CuPd₂O₃ in Cmme by r2SCAN+U => ρ_calc 7.52 g/cm^3, electronic density of states at the Fermi level N(EF) 0.053 per eV per atom